Q: What does LAK on r²SCAN geometries give for a Zn atom (neighbours O at 1.95, 1.96 and 1.98 Å; nearest metal Zn at 2.72 Å; 1.78 Å from the defect) with the most spin in its sphere at an O vacancy (charge +1; the missing O was bonded to 4 Zn; nearest metals Zn at 1.8 Å, Zn at 2.1 Å, Zn at 3.1 Å, Zn at 3.2 Å and In at 3.4 Å) in amorphous In-Ga-Zn oxide (In:Ga:Zn = 1:1:4) (remark: not checked against measurements; a learned potential made the glass; it may ionize in a larger cell; the isotropic part lacks core polarization; this form is never the stable one in HSE06)?
A: The isotropic value of the ⁶⁷Zn hyperfine A tensor is 275 MHz, the principal value of A(⁶⁷Zn) with the smallest magnitude is 264 MHz, the principal ⁶⁷Zn HFCC (middle in magnitude) is 268 MHz and the largest-magnitude ⁶⁷Zn A-tensor principal component is 294 MHz.